Q: What does r2SCAN+rVV10 give for the reaction O-WF5* + ZnEt2 → O-WEtF4* + ZnEtF (ligand swap with a co-reactant; following O-H* + WF6 → O-WF5* + HF; the grafted W is bonded to one O of the surface) on α-cristobalite SiO2(101) terminated by 4.9 non-geminal single silanol groups per nm² (lateral cell area of 1.63 nm²)?
A: The bond distance of the new W-C bond in the product state is 2.11 Å.

Q: What does HSE06 give for F occupying the oxygen site in underdense a-InGaZnO4 (ρ = 5.24 g cm⁻³) (in place of an O atom that had two Zn neighbors at 1.86 and 1.89 Å and one In neighbor at 2.05 Å) (remark: a learned potential made the glass; not checked against measurements; one site in one model; includes a lasting rearrangement of the glass)?
A: The (+/-) thermodynamic transition level below the conduction band edge is -0.62 eV.

Task: estimate the r2SCAN result for Ru [P63/mmc] (under a constant hydrostatic pressure of 8 GPa, in tension along [0001], other stresses relaxed, stress and strain counted from the hydrostatic state) (remark: past the first instability in r2SCAN).
Answer: minimum eigenvalue of the acoustic tensor at 10% tensile strain 104.4 GPa and minimum eigenvalue of the acoustic tensor at 15% tensile strain 37.1 GPa

Task: estimate the RPBE ΔSCF on r2SCAN+rVV10 geometries result for an N atom (bonded to O, and to 2 Si and Co of the surface) of intact adsorbed NO on bare CoSi2(111), ending in a Si-Co-Si trilayer (coverage 0.91 per nm²) (remark: not checked against measurements).
Answer: ΔE_B(N 1s) relative to N bound to 3 H in NH3(g), with the adsorbate-free work function φ added to the Fermi-referenced E_B -1.52 eV